Simulation summary

At the PET-OMat-S (machine-learned potential) level, the (101) surface of MgTi (P4/nmm, tetragonal) (16.4 Å thick film) shows a surface energy per unit area of 1.24 J/m2.

According to DFT-HSE06, Sr2Pd3ZnSi4 (P-4m2, tetragonal) has a mean density of states in a window of roughly ±0.4 eV centred on EF of 0.327 states/eV per atom.

According to PET-MAD-S 1.6 (machine-learned potential), the (0001) surface of Ca3WN3 (P63/m) (5.0 Å film) has a surface energy per unit area of 0.72 J/m2.

At the PET-OMAD-S (machine-learned potential) level, TlCuTiSe3 (P21/m, monoclinic) shows a volume per atom of 22.1 Å³ per atom.

At the rVV10 level, a two-dimensional (2D) nanosheet of BiSF (Pnma, orthorhombic) (1-layer-thick film) shows an electron effective mass of 0.33 m_0.

At the DFT-PBEsol level, the (100) surface of orthorhombic silver indium sulfide (14.0 Å thick film) shows an electron affinity χ of 5.00 eV.

At the HSE03+SOC level, a neutral vacant aluminum site (VAl) (9-fold site) in Ta5Al3 (Fmmm, orthorhombic) (32-atom simulation cell) shows a mean density of states in a window of roughly ±0.4 eV centred on EF of 0.455 states/eV per atom.

At the DFT (LDA) level, NbVO5 (P-1) (remark: doubtful: it includes the strain energy of another functional's geometry) shows a heat of formation of -2.80 eV atom⁻¹.

According to WC, W substituting for K in KTaO3 (Pm-3m) (1 in 8) (remark: doubtful: the moment doesn't fit the electron count, so bands are partly filled on this k-mesh) has a calculated widest DOS gap near the Fermi level EF of 1.900 eV and a calculated HOMO-LUMO energy gap ΔEHL of 0.000 eV. Experimentally, KTaO3 (Pm-3m) has a band gap of 3.6 eV (n-type).

According to HSE06+D3(BJ), a neutral vacant tellurium site (VTe) in zinc telluride (ZnTe) (P-3m1, trigonal) (36-atom cell, Zn-rich growth conditions) (remark: doubtful: it includes the strain energy of another functional's geometry) has a ΔEf of 2.05 eV.

According to DFT (LDA), a neutral vacant vanadium site (Va_V) in Au3VSe4 (P-43m, cubic) (32-atom supercell, referenced to the pure elements) (remark: doubtful: it includes the strain energy of another functional's geometry) has a ΔEf of 2.31 eV.

According to DFT-PBEsol, the (110) surface of ZrIr2Zn (Fm-3m, cubic) (6.6 Å thick film) has a work function φ of 4.56 eV.